Simulation summary

Crystal	System	Method	Remark	Reaction energy (from the separated reactants to the adsorbed products) [eV]
amorphous HfO2 with 6.7 OH per nm²	reaction [C6H6N]* + ZrCl4 → Cl* + [C6H6N]ZrCl3 at a full inhibitor layer of aniline (bound by aniline + OH* → C6H6N* + H2O; 4.2 per nm²), less one molecule per cell,, 1.19 nm² cell	ωB97M-V//r²SCAN+rVV10	not checked against measurements; in the adsorbed product the ligand only bridges to the surface; one patch of a glass that a learned potential made	-1.02